Q: What does PBEsol give for orthorhombic Y-Sc-Ag compound Y3ScAg6 in Amm2?
A: The volume is 20.8 Å³ per atom.

Q: What does r2SCAN give for B11 AuTi?
A: The elastic constant C13 is 129.1 GPa, the elastic constant C33 is 213.8 GPa, the elastic constant C44 is 91.99 GPa, the Poisson's ratio (Hill average) is 0.312, the longitudinal speed of sound in a polycrystal is 4.508 km/s and the transverse speed of sound in a polycrystal is 2.356 km/s.

Q: What does r2SCAN give for cubic Ru-Rh compound Ru3Rh in Pm-3m?
A: The volume is 13.6 Å³ per atom.

Q: What does r2SCAN+rVV10 give for orthorhombic lead oxide PbO in Pnma (at 1 GPa)?
A: The calculated band gap is 1.99 eV.
In the lab, PbO (phase not stated) at ambient pressure shows a band gap of 2.8 eV.